| Compound | Symmetry | Case | Functional | Volume [Å³ per atom] |
|---|---|---|---|---|
| CdAuAgSiS4 | I-4, no. 82 | - | BLYP | 25 |
| MgSiSbAs | I212121, no. 24 | - | PET-MAD-S 1.6 (machine-learned potential) | 27 |
| GaPd6Ba2As | R-3m, no. 166 | uniaxially strained by -1.5% along [0001] | DFT-HSE06 | 22 |
| NaCuZrS3 | Cmcm | - | SevenNet-0 (machine-learned potential) | 20 |